crystal	functional	remark	segregation energy from the same defect in bulk WSi2 (negative if bound) [eV]
diffusion of the pair of substitutional Sb and a vacancy on Si sites along the (114)[1-10] symmetric tilt grain boundary in C11b WSi2	RPBE	not checked against measurements	-2.71